| Compound | Symmetry | Case | Theory | Remark | Result |
|---|---|---|---|---|---|
| LaRh3Si2 | P6/mmm | (10-10) surface, ending in half a plane of LaRh over Si | r²SCAN | - | surface energy 1.9 J/m2 |
| (010) orthorhombic Ba2LaAlSe5 surface | Cmc2_1 | outermost layer LaSe, subsurface Se, from the bulk band edges | r2SCAN+rVV10 | - | ionization potential 5.2 eV |
| orthorhombic SiSe2 | Ibam | (110) surface, ending in Se over Se and 2 Si, from the bulk band edges | r2SCAN+rVV10 | - | ionization potential 5.8 eV |
| B-tantalum pentoxide | - | Au_i center | HSE | - | transition level above valence band (+4/+3) 1.06 eV; transition level below conduction band (+4/+3) 3.64 eV; transition level above valence band (+3/+1) 1.74 eV; transition level below conduction band (+3/+1) 2.96 eV |
| LiMgAsO4 | Pnma | (100) surface, ending in Mg over 2 O, from the bulk band edges | r²SCAN | - | ionization potential 6.4 eV |
| tetragonal Sr4Hf3O10 | I4/mmm | - | r²SCAN | - | volume 14 Å³/atom |
| Ruddlesden–Popper Sr3Ti2O7 | I4/mmm | Vac_Ti center | HSE | - | transition level above valence band (-2/-4) 1.36 eV; transition level below conduction band (-2/-4) 2.10 eV |
| (110) cubic yttrium platinum antimonide surface | F-43m | outermost layer YPtSb, subsurface YPtSb, from the bulk band edges | r²SCAN | - | electron affinity 3.3 eV |
| Mn2Au | I4/mmm | (001) surface, ending in half a plane of Au over Mn | r²SCAN | - | work function 4.2 eV |
| α-hafnium tungstate | - | O_i center | r2SCAN with HSE06 band edges | - | zero phonon line (electron capture at charge -1) 3.01 eV; relaxation energy (electron capture at charge -1) 1.63 eV; mean phonon energy (electron capture at charge -1) 56 meV; lower bound on the Huang Rhys factor (electron capture at charge -1) 29.3; classical barrier to nonradiative capture (electron capture at charge -1) 0.29 eV; emission peak if radiative (electron capture at charge -1) 1.37 eV |
| (131) orthorhombic V2B3 surface | Cmcm | outermost layer B, subsurface B and VB | r²SCAN | - | tensile surface stress averaged over directions 3.9 N/m |
| orthorhombic hafnium oxide | Pca2_1 | Al_Hf–F_O pair | HSE | the host may rearrange around Al_Hf–F_O(+2); the host may rearrange around Al_Hf(+1) | binding energy (positive if they attract) (Al_Hf(+1) + F_O(+1) → Al_Hf–F_O(+2)) 0.11 eV |
| (131) monoclinic Sr5YSe6 surface | C2/m | outermost layer Se, subsurface Sr5YSe4 | r2SCAN+rVV10 | - | work function 1.9 eV |
| (001) monazite-type bismuth arsenate surface | - | outermost layer O, subsurface 2 O | r²SCAN | - | filled surface states above valence top 0.30 eV; tensile surface stress averaged over directions 1.0 N/m |
| rock salt calcium sulfide | Fm-3m | Vac_Ca center | r2SCAN with HSE06 band edges | - | unpaired electrons (charge +2) 0.00; unpaired electrons (charge -1) 1; unpaired electrons (charge -2) 0.00 |
| (101) tetragonal Ho2SbO2 surface | I4/mmm | outermost layer a half layer of Sb, subsurface O | r²SCAN | - | work function 4.1 eV |
| (110) orthorhombic Ru2Ge3 surface | Pbcn | outermost layer Ge, subsurface Ge and 2 Ru, from the bulk band edges | r²SCAN | - | ionization potential 4.5 eV |
| (10-11) hexagonal SrLaPd4In2 surface | P-6m2 | outermost layer Sr, subsurface Pd | r²SCAN | - | work function 2.8 eV |
| (10-10) hexagonal ZrRuAs surface | - | outermost layer ZrRuAs, subsurface Ru and, on the other side, outermost layer Ru, subsurface As | r²SCAN | - | mean surface energy 1.94 J/m²; mean tensile surface stress averaged over directions 3.3 N/m |
| (101) tetragonal Ta5B2P surface | I4/mcm | outermost layer Ta, subsurface P and, on the other side, outermost layer B, subsurface Ta | r²SCAN | - | mean surface energy 3.35 J/m²; mean tensile surface stress averaged over directions 3.2 N/m |
| beta-silicon nitride | - | Al_Si–Ge_Si pair | HSE | Al_Si–Ge_Si(-3) has rearranged away from the named sites; some electrons of Al_Si–Ge_Si(-3) may be the host's own | net spin moment (charge -3) 0 μB |
| (100) orthorhombic NaV3(PO4)3 surface | Ima2 | outermost layer a half layer of O, subsurface a half layer of NaPO2, a half layer of O and VO2 | r²SCAN | - | surface energy 0.9 J/m2 |
| (101) tetragonal LiGdCl4 surface | I4_1/a | outermost layer Cl, subsurface Li, from the bulk band edges | r²SCAN | - | electron affinity 4.6 eV |
| (112) tetragonal Ba3TiO5 surface | I4/mcm | outermost layer a half layer of Ba, subsurface O, from the bulk band edges | r²SCAN | - | ionization potential 2.6 eV |